DFT results

HSE predicts that the C-site vacancy in the interface region of SiO$_{2}$ on a 4H-SiC(11$\bar{2}$0) substrate (4H-SiC side of interface 2, 0.8 Å deep, O_1Si_3 site) (remark: one site in one model; one charge is only metastable; the defect moves or rebonds away from this site; includes a wider rearrangement of the stack; this method missed its lab check) has a transition level above valence band of 4H-SiC (0/-2) of 3.74 eV and a transition level below conduction band of 4H-SiC (0/-2) of -0.61 eV.